Computed values

According to PBEsol, a $\mathrm{V_{Sb}}^{×}$ center (site 1 of 2) in Sn$_{4}$Sb$_{3}$Te (Cmmm) (32-atom cell, from the pure elements) has a defect formation energy of 1.0 eV.
According to PBEsol, KAlS2 (C2/c) has a lowest optical phonon at the zone centre (negative if imaginary) of 22.39 cm⁻¹.
At the PET-OMAD-S (machine-learned potential) level, a $\mathrm{Zr_{Ti}}$ center in TiW$_{7}$ (Im$\bar{3}$m) (1 in 4) shows a substitution energy of 0.8 eV.
At the HSE06 level, a $\mathrm{B_{C}}$ center (next to 3 Si and 1 Ti) in NbTi$_{2}$Si$_{2}$C$_{5}$ (P3m1) (1 in 15) shows a substitution energy of 0.6 eV.